Calculated properties

PBE gives a 2D sheet of NbTe₂ a work function φ of 5.02 eV.